formula & space group & theory & remark & mixing enthalpy with respect to F-43m MgIrRhAl and F-43m CdIrRhAl [meV per atom] \\
\hline
MgCdIr2Rh2Al2 & P-4m2 & LAK & doubtful: it includes the strain energy of another functional's geometry & 5.733 \\